DFT results

compound; case; theory; remark; core-level Hf 4f7/2 binding energy (from the vacuum level of the adsorbate-free surface, calibrated to one measured line) [eV]
fluorinated monoclinic HfO2(001) surface with 7.6 bridging F atoms per nm²; "surface Hf atom (bonded to 4 O and 2 F, and to Cl of the adsorbate; 1.0 Å below the adsorbate-free surface's top heavy atom) beside intact adsorbed BCl3, coverage 0.95 per nm²"; HSE06 ΔSCF on r2SCAN+rVV10 geometries; "its lab check passed, but had no case like this; one of several forms of this termination; the surface is metastable, as it has a lower form; partly dissociated, with a bond stretched by over 18%; its calibration, in a metal, may not carry over; less sure for a transition metal in a compound"; 23.14